Computed values

compound  space group  system  method  remark  result  experiment
C3NbTa5  Cm, #8  -  PET-MAD-S 1.6 (machine-learned potential)  -  bulk modulus 246 GPa  -
Pb3S3SeZn  Pm, #6  -  DFT-PBEsol  -  hole mass (harmonic mean over directions) 0.616 m_e  -
ordered AgCd0.5Hg0.5AsS3  P1, #1  -  DFT-r2SCAN  -  mean electron effective mass 0.52 m_e  -
Sr2GaSbO6  Fm-3m  -  DFT-PBEsol  -  lattice constant a 7.883 Å; density 6.273 g/cm³; mean distance to the nearest neighbour 2.131 Å  a = 7.892 Å (cubic); Sr2GaSbO6 (tetragonal, I4/m): density = 6.22 g/cm³
L12 Fe3Pd  Pm-3m  -  EAM (force field)  -  longitudinal speed of sound in a polycrystal 4.748 km/s; transverse speed of sound in a polycrystal 2.267 km/s; elastic Debye temperature 325.5 K  -
ordered AlP0.5As0.5  R3m, #160  ε_biax = +1% in the (0001) plane  DFT-PBE  -  calculated smallest direct gap 2.103 eV  -
AlB3N4  Pmm2, #25  -  rev-vdW-DF2  doubtful  mean electron effective mass 0.74 m_e  -
fcc niobium  -  -  DFT-r2SCAN  -  density of states within about 0.2 eV of the Fermi level 1.359 states/eV per atom; mean Fermi velocity 5.256 10⁵ m/s  -